TiMn2Co4Sb [P4/mmm], 1:1 superlattice; DFT-PBE; magnetic moment per atom: 1.4 μB/atom
VWSeSTe2 [P3m1], 2:2 superlattice; PBE+D3(BJ); magnetic moment per atom: 0.1 μB/atom
WSTe, sheet, two layers, parallel, S over W; DFT-PBE (remark: doubtful); vacuum work function: 3.1 eV
AlCo2Ta [P4/mmm]; DFT (LDA); average DOS within approximately ±0.4 eV of the Fermi level: 0.758 states/eV per atom
InSbTe3, sheet; PBEsol+D3(BJ) (remark: doubtful); EA: 4.6 eV
VCrS4 [I-4], 1 + 1 superlattice; DFT-PBE; density: 2.525 g/cm³; mean nearest-neighbor separation: 2.196 angstrom; cell length a: 5.571 angstrom; cell parameter along the c axis: 9.800 angstrom; average distance from Cr to its 4 nearest neighbors: 2.195 angstrom; average distance from V to its 4 nearest neighbors: 2.198 angstrom
zinc-blende GaP [F-43m]; revPBE; hole effective mass (harmonic mean over directions): 0.189 m_e; vs measured: hole mass = 0.6 m_e (weighted average)
Cu3TeSe [Pm], 2:2 superlattice; DFT (r2SCAN); average DOS within approximately ±0.4 eV of the Fermi level: 0.405 states/eV per atom
Cd2AsCl [P3m1]; PET-MAD-S 1.6 (machine-learned potential); mean atomic volume: 29 Å³ per atom
SnGeSi6 [P3m1], 1 + 1 superlattice; WC; mean atomic volume: 22 Å³ per atom
SnHfPbBaO6 [P4/mmm], 2:2 superlattice; DFT (r2SCAN); mean atomic volume: 14 Å³ per atom
InSe, sheet; optB86b-vdW; ionization potential: 6.2 eV
WS2, sheet, bilayer, parallel stacking, S over W; HSEsol (remark: doubtful); ionization potential: 5.7 eV
Bi2MnTe4, sheet; DFT-PBE; maximum spin magnetic moment on a single atom: 4.279 μB
TaNbAsP [Pmm2], 2 + 2 superlattice; SevenNet-0 (machine-learned potential); bulk modulus B0: 169 GPa
GeSc2Se2Te2, sheet, double layer, interlayer rotation 180°, Se–Se eclipsed across the interface; DFT (LDA) (remark: doubtful); vacuum work function: 5.3 eV
MoZr2HfC4 [Cm]; optB88-vdW; average DOS within approximately ±0.4 eV of the Fermi level: 0.337 states/eV per atom
In2SbAs [P3m1], 4 + 4 superlattice; SevenNet-0 (machine-learned potential); mean atomic volume: 33 Å³ per atom
B4N2AsP [R3m], 2:2 superlattice; PET-OMat-S (machine-learned potential); E_form: -0.1 eV/atom
TaNbCTe [Imm2]; DFT (r2SCAN); E_form: -0.1 eV/atom
Pt2Sr [Fd-3m]; DFT-PBE; E_form: -0.8 eV/atom
BiSbSeTe2, sheet, bilayer, parallel stacking, Te over Bi; PBE+D3 (remark: doubtful); ionization potential: 5.8 eV
PdBrCl [R-3m], 4:4 superlattice; rev-vdW-DF2; mean atomic volume: 22 Å³ per atom
WGeSi [Cmmm]; DFT-PBE; mean atomic volume: 15 Å³ per atom